Simulation summary

NaAcO2 (I41/amd, tetragonal) was studied in r2SCAN shifted to the HSE06 gap, where its E_onset (direct absorption, α = 1/μm) equals 4.13 eV, its calculated absorption onset relative to the band gap equals 0.56 eV, its E_onset (direct absorption, α = 10/μm) equals 5.37 eV, its α at 589 nm (direct transitions only) equals 0.00 per μm and its η_max of an ideal 0.5 μm thick solar cell (direct transitions only) equals 0.4 %.
Within r2SCAN+rVV10 shifted to the HSE06 gap, C14H21NO2S (P1) is found to have an E_onset (direct absorption, α = 1/μm) of 5.03 eV, a calculated absorption onset relative to the band gap of 0.04 eV, an E_onset (direct absorption, α = 10/μm) of 5.16 eV, an α at 589 nm (direct transitions only) of 0.00 per μm and a η_max of an ideal 0.5 μm thick solar cell (direct transitions only) of 0.0 %.